{"formula": "Ca₂IrNiO₆", "sg": "C2/m, monoclinic", "case": "Pd_Ir center, 1 in 4", "xc": "hybrid DFT (HSE06)", "calculated E_LUMO − E_HOMO [eV]": 0.000, "net spin magnetization integrated over the cell [Bohr magnetons]": 15, "maximum atom-resolved spin moment [Bohr magnetons]": 1.728}
{"formula": "Sr₂HgGe", "sg": "Fm3̄m, cubic", "xc": "DFT (r2SCAN)", "calculated E_LUMO − E_HOMO [eV]": 0.149}
{"formula": "InGaTe3", "sg": "P1", "case": "neutral Ga-on-In antisite, 30-atom cell", "xc": "DFT-LDA", "calculated E_LUMO − E_HOMO [eV]": 0.102}
{"formula": "MgCd2Se3", "sg": "C2/m", "xc": "DFT-LDA", "calculated E_LUMO − E_HOMO [eV]": 0.000}
{"formula": "ordered W₀.₅Mo₀.₅S₀.₂₅Te₁.₇₅", "sg": "P3m1, trigonal", "xc": "r²SCAN+rVV10", "calculated E_LUMO − E_HOMO [eV]": 0.163}
{"formula": "AuRhO₂", "sg": "P6₃/mmc, hexagonal", "case": "neutral Au_Rh center, 32-atom cell", "xc": "AK13", "calculated E_LUMO − E_HOMO [eV]": 0.050}
{"formula": "In3Ga5P2As6", "sg": "P1", "case": "neutral P vacancy (site 2 of 2), 32-atom cell", "xc": "hybrid DFT (HSE06)", "calculated E_LUMO − E_HOMO [eV]": 0.000}
{"formula": "Mg2SiO4", "sg": "Fd-3m", "case": "Mo substituting for Si, 1 in 8", "xc": "AM05+U", "calculated E_LUMO − E_HOMO [eV]": 2.945}
{"formula": "zinc-blende HgSe", "sg": "F-43m", "xc": "LDA+U", "calculated E_LUMO − E_HOMO [eV]": 0.000}
{"formula": "AgInSe2", "sg": "R-3m", "case": "C substituting for Se, 12.5% C", "xc": "AM05", "calculated E_LUMO − E_HOMO [eV]": 0.000}
{"formula": "ordered InP₀.₄Sb₀.₆", "sg": "Cm, monoclinic", "case": "Pb_In center (site 3 of 5), 1 in 15", "xc": "r²SCANh", "calculated E_LUMO − E_HOMO [eV]": 0.000}
{"formula": "GaAl₆Sb₇", "sg": "R3m, rhombohedral", "case": "neutral V_Sb center (site 2 of 7), 42-atom cell", "xc": "hybrid DFT (HSE06)", "calculated E_LUMO − E_HOMO [eV]": 0.000}
{"formula": "ordered Sn₀.₄Ge₀.₆S₀.₄Se₀.₆", "sg": "Cm, monoclinic", "case": "neutral V_Ge center (next to 2 S and 4 Se), 30-atom cell", "xc": "DFT (r2SCAN)", "calculated E_LUMO − E_HOMO [eV]": 0.000}
{"formula": "Cs₇Fe₄F₁₅", "sg": "P2₁/c, monoclinic", "xc": "PBE0", "calculated E_LUMO − E_HOMO [eV]": 4.005, "maximum atom-resolved spin moment [Bohr magnetons]": 3.566}
{"formula": "SrSn2Te3", "sg": "P-3m1", "case": "neutral Te-on-Sn antisite, 24-atom cell", "xc": "DFT (PBEsol)", "calculated E_LUMO − E_HOMO [eV]": 0.000}
{"formula": "Ca₆Sn₂NF", "sg": "Fm3̄m, cubic", "case": "neutral Caᵢ center, 30-atom cell", "xc": "DFT-LDA", "calculated E_LUMO − E_HOMO [eV]": 0.000}